First-principles data

| formula | symmetry | case | theory | remark | result |
|---|---|---|---|---|---|
| ordered Hf0.5Zr0.5O2 | Pc | Ti-H pair (Ti_Hf–H_i), alloy with ordered site occupancies, energetically preferred defect structure taken separately for each charge | HSE06 | the supercell may bias an open shell's anisotropy; not checked against measurements | ΔEf (q = -2, EF = E_VBM) at a hydrostatic volume change ΔV/V0 = -1.5% 54 meV; ΔEf (q = -2, EF = E_VBM) at a hydrostatic volume change ΔV/V0 = +1.5% -55 meV; E_form(ε_biax = -2%) − E_form(ε_biax = 0), (001) plane, q = -2, EF = EV -54 meV; E_form(ε_biax = +2%) − E_form(ε_biax = 0), (001) plane, q = -2, EF = EV -40 meV; ΔEf (q = -2, EF = E_VBM) at -1% strain under uniaxial stress along [100] -72 meV; ΔEf (q = -2, EF = E_VBM) at +1% strain under uniaxial stress along [100] 55 meV |
| amorphous In-Zn oxide (In:Zn = 1:5) | - | O atom (bonded to 5 Zn; 3.92 Å from the defect) at an O vacancy holding one H (charge -1; as H on metal; the missing O was bonded to 4 Zn; nearest metals Zn at 1.8 Å, Zn at 1.9 Å, Zn at 2.1 Å, Zn at 2.7 Å and Zn at 3.1 Å) | LAK on r²SCAN geometries | such values missed their lab check; a learned potential made the glass; it may ionize in a larger cell; metals trap two of the electrons, and in HSE06 such forms are almost never as stable as charge +1 | oxygen-17 quadrupolar coupling C_Q -1.27 MHz |
| (101) facet of SiO2 (α-cristobalite) terminated by NH2 at an areal density of 4.9 nm⁻² | - | band of the rock of CH3 bonded to Si (the highest in wavenumber of 3 such; 3 modes per cell) at the reacting site after the step N-H* + SiMe3(NMe2) → N-SiMe3* + HNMe2, cell area 1.6 nm² | PBEsol | such values missed their lab check in r2SCAN+rVV10; one of several forms of this termination; the product may have lower forms | harmonic vibrational frequency (intensity-weighted average) 836 cm-1 |
| Al3Sc | Pm-3m | V_Al–S complex, S with 8 Al and 4 Sc neighbors, incl. Al vacancy formation, μ_S from H2S with H2 as product, μ_Al from pure Al | RPBE on rescaled r²SCAN geometries | not checked against measurements | energy of solution ΔE_sol (ZPE not included) 1.01 eV; E_sol incl. r2SCAN ZPE 0.91 eV |
| vapor-phase elimination of atomic F from InFCl to give InCl | - | - | B2GP-PLYP-D3(BJ)//ωB97X-D3(BJ) | not checked against measurements | 0 K bond dissociation energy 2.60 eV |
| an adlayer of atomic Cl on Mo(321) | - | 1.11 nm² cell | RPBE//rev-vdW-DF2 | - | average formation energy per adsorbed species at 12.6 per square nanometre, relative to Cl2 in the gas phase -1.75 eV; average formation energy per adsorbed species at 13.5 per square nanometre, relative to Cl2 in the gas phase -1.60 eV |
| Mo3Al | Pm-3n | free-standing (100) nanofilm (thickness 0.68 nm), 5-layer slab, Al/Mo-terminated on both sides | PBEsol on rescaled r²SCAN geometries | functionals differ widely on its moments | highest atom-resolved magnetic moment 0.00 μ_B |
| amorphous In-Zn oxide (In:Zn = 1:3) | - | O atom (bonded to 2 In and 2 Zn; 3.51 Å from the defect) at interstitial H (charge -1; as H on metal; nearest metals Zn at 1.7 Å, Zn at 1.8 Å, In at 2.7 Å, Zn at 2.7 Å and Zn at 2.9 Å) | HSE06 on r²SCAN geometries | such values missed their lab check; a learned potential made the glass; usually not the lowest form at this charge | oxygen-17 quadrupolar coupling C_Q 2.09 MHz |
| layered hexagonal (held flat) GaN with Sc on 4.17% of the cation sites | - | stress-free, one quasi-random Ga46Sc2N48 cell | r2SCAN | the same calculation in HSE06 missed its lab check | computed electronic band gap (counting any defect levels) 1.90 eV |
| amorphous InGaZnO_x (In/Ga/Zn molar ratio 2/1/3) | - | O atom (bonded to 3 In; to 4 In without the defect; 2.39 Å from the defect) at an O vacancy (charge +2; the missing O was bonded to 2 In, 1 Ga and 1 Zn; nearest metals In at 2.4 Å, In at 2.5 Å, Zn at 2.6 Å, Ga at 2.8 Å and Zn at 2.9 Å) | r2SCAN | such values missed their lab check; a learned potential made the glass | oxygen-17 quadrupolar coupling C_Q 4.93 MHz; EFG asymmetry parameter η 0.54 |
| amorphous Al2O3 with 7.2 OH per nm² | - | reaction PH2(tBu) → C4H10P* + H* (by P-H scission, with the H going to the surface's O; PH2(tBu) = (tert-butyl)phosphine), 1.11 nm² cell, gas at 10 Pa | transition-state theory on optB88-vdW//r²SCAN+rVV10 | r2SCAN+rVV10 missed its lab check on sticking probabilities; a lower path may exist; one patch of a glass that a learned potential made; the slab has a lower form | Ea(from adsorbed state, 250 °C) in the Arrhenius rate law 1.70 eV; base-10 logarithm of the unimolecular rate constant from the adsorbed state in s⁻¹ at 250 °C -3.3; log10(k_rev/s⁻¹) at 250 °C 8.4; log10(forward TOF / s⁻¹) at 250 °C, without the back reaction -7.4 |
| low-density amorphous InGaZnO4 (5.24 g/cm³) | - | O atom (bonded to 2 In and 1 Ga; 3.28 Å from the defect) at interstitial H (charge +1; as a hydroxyl; nearest metals Zn at 2.4 Å, In at 2.6 Å, In at 2.9 Å, In at 3.1 Å and Ga at 3.2 Å) | r2SCAN | not checked against measurements; a learned potential made the glass; without the cell's charged background, about 0.2 eV higher per unit of positive charge; with the core hole its sign may differ | O 1s binding energy shift in the initial-state approximation, relative to the O mean in the pristine film 0.77 eV; O 1s binding energy shift in the initial-state approximation, relative to the same atom without the defect 0.20 eV |
| bare Si(100), with buckled dimers (p(2×2)) | - | Cl atom (bonded to Ga) of intact adsorbed GaCl3, coverage 0.85 per nm² | r²SCAN ΔSCF on r²SCAN+rVV10 geometries | its lab check passed, but had no case like this; partly dissociated, with a bond stretched by over 18%; at best metastable, as a reacted form is lower | Cl 2p3/2 core ionization energy (relative to the vacuum level of the surface with no adsorbate, calibrated using one experimental peak) 204.09 eV |
| wet-etch reaction in which aqueous F⁻ breaks the Si-Si bond of silicon modeled as a Si(OH)2F-SiH3 cluster | - | 3 extra explicit H2O, [etchant] = 1 M, associative pathway | ωB97M-V/SMD//B3LYP-D4 | this method missed its lab check; the change with temperature is unreliable | Gibbs free energy barrier at 80 °C (largest rise from the reactants or any preceding minimum) 59.7 kJ mol⁻¹; log10 of the pseudo-first-order Eyring rate constant per bond in s⁻¹ at 80 °C and 1 mol/L etchant 4.0 |
| SrZnSi | P6_3/mmc | cell and coordinates from the r²SCAN meta-GGA | r²SCAN + SOC | - | ρλ along the a axis at constant λ 55.9 ×10⁻¹⁶ Ω m²; (ρ₀λ)_c, constant mean free path 176 ×10⁻¹⁶ Ω m²; ρ×λ figure of merit (constant mean free path, from the isotropic average of the conductivity tensor) 72.4 ×10⁻¹⁶ Ω m² |
| tetragonal rutile SnO2 | - | substitutional N on the O site, charge +1, spin 1, about Cs symmetry, nucleus: Sn with 6 O at 2.05 to 2.10 Å, 4.83 Å from the atom with the most spin | HSE06 | this charge is never the stable one; the isotropic part lacks core polarization | A(¹¹⁹Sn) principal value (smallest in magnitude) 18.6 MHz; ¹¹⁹Sn hyperfine A-tensor eigenvalue with the second-largest absolute value 20.0 MHz; A(¹¹⁹Sn) principal value (largest in magnitude) 20.1 MHz |